{"compound": "cubic antiperovskite BiCa3N", "method": "PET-OMAD-S (machine-learned potential)", "ΔE_f [eV atom⁻¹]": -1.13}